First-principles data

With HSE06, we obtain for a neutral Cu-on-Al antisite (14-fold site) in Rh4CuAl3 (space group Pmmm) (32-atom cell, from the pure elements) (remark: doubtful: it includes the strain energy of another functional's geometry) a formation energy of 2.9 eV. Calculations on InGa3P3As (space group No. 6) with MS2 yield a me* of 0.11 m₀.